Calculated properties

We ran HSE06 on rhombohedral AgCaCl6 [R-3m] (same cell size and shape as BaAgCl6) and found that its electronic DOS in a window of about ±0.2 eV centered on the Fermi energy is 0.193 states/eV per atom. We ran HSE06 on tetragonal CuSrSb2 [P4/nmm] and found that its electronic DOS in a window of about ±0.2 eV centered on the Fermi energy is 0.358 states/eV per atom. We ran LDA on In2TiFCl4 [P4/mmm] and found that its electronic DOS in a window of about ±0.2 eV centered on the Fermi energy is 0.575 states/eV per atom, its spin polarization near the Fermi level is 99.95 % and its maximum local spin moment is 0.911 μ_B. When hexagonal NiFeAs [P-62m] is calculated with TM, the electronic DOS in a window of about ±0.2 eV centered on the Fermi energy is 0.779 states/eV per atom, the spin polarization near the Fermi level is -28.25 % and the maximum local spin moment is 1.954 μ_B. We ran r2SCAN on tetragonal Au5Ru4 [I4/mmm] and found that its electronic DOS in a window of about ±0.2 eV centered on the Fermi energy is 1.024 states/eV per atom, its GH is 67.25 GPa, its VRH-averaged elastic modulus E is 181.5 GPa, its single-crystal elastic constant C11 is 258.8 GPa, its single-crystal elastic constant C12 is 150.5 GPa and its single-crystal elastic constant C13 is 173.2 GPa. We ran rev-vdW-DF2 on tetragonal AlRh2Ta [P4/mmm] (ε_[110] = -1%, uniaxial) and found that its electronic DOS in a window of about ±0.2 eV centered on the Fermi energy is 0.507 states/eV per atom, its average Fermi velocity is 5.913 10⁵ m/s, its strain energy Es is 1.030 meV atom⁻¹ and its uniaxial stress σ (positive in tension) is -2.323 GPa. When UCoGe [P63/mmc] is calculated with LDA, the electronic DOS in a window of about ±0.2 eV centered on the Fermi energy is 1.678 states/eV per atom, the spin polarization near the Fermi level is 46.12 % and the maximum local spin moment is 1.008 μ_B. We ran r2SCAN on InNi4Ga3 [R-3m] (+4.5% uniaxial strain along [11-20], other dimensions held) and found that its electronic DOS in a window of about ±0.2 eV centered on the Fermi energy is 0.443 states/eV per atom, its strain energy Es is 17.80 meV atom⁻¹ and its uniaxial stress σ (positive in tension) is 9.441 GPa. When tetragonal Cu5Co [P4/mmm] is calculated with PBEsol, the electronic DOS in a window of about ±0.2 eV centered on the Fermi energy is 0.612 states/eV per atom, the spin polarization near the Fermi level is -50.00 %, the maximum local spin moment is 1.614 μ_B and the element-resolved orbital moment for the most magnetic element is 0.093 μ_B. When trigonal Ni2CoMo2Si4 [P3m1] is calculated with r²SCAN+SOC, the electronic DOS in a window of about ±0.2 eV centered on the Fermi energy is 0.433 states/eV per atom. When orthorhombic Cd6La2SiGe [Amm2] is calculated with r2SCAN, the electronic DOS in a window of about ±0.2 eV centered on the Fermi energy is 0.261 states/eV per atom. When tetragonal RuTa8 [I4/mmm] (ε_biax = -1.5% in the (100) plane) is calculated with PBEsol, the electronic DOS in a window of about ±0.2 eV centered on the Fermi energy is 0.978 states/eV per atom, the strain energy Es is 7.703 meV atom⁻¹ and the mean in-plane stress σ∥ (positive = tensile) is -4.690 GPa. We ran AM05 on orthorhombic V3Mn5 [Cmmm] (remark: doubtful) and found that its electronic DOS in a window of about ±0.2 eV centered on the Fermi energy is 1.079 states/eV per atom, its spin polarization near the Fermi level is -24.60 % and its maximum local spin moment is 2.971 μ_B. We ran mBEEF on orthorhombic In2SnGeP4 [Fmm2] (ε_biax = -1.5% in the (001) plane) and found that its electronic DOS in a window of about ±0.2 eV centered on the Fermi energy is 0.106 states/eV per atom. When orthorhombic ZnPdNiLa2 [Imm2] is calculated with HSE12s, the electronic DOS in a window of about ±0.2 eV centered on the Fermi energy is 0.563 states/eV per atom. We ran r2SCAN on tetragonal ZrNbSi2Bi2 [P4mm] ([001] axis strained by +2.4%, remaining dimensions unchanged) (remark: doubtful) and found that its electronic DOS in a window of about ±0.2 eV centered on the Fermi energy is 0.304 states/eV per atom.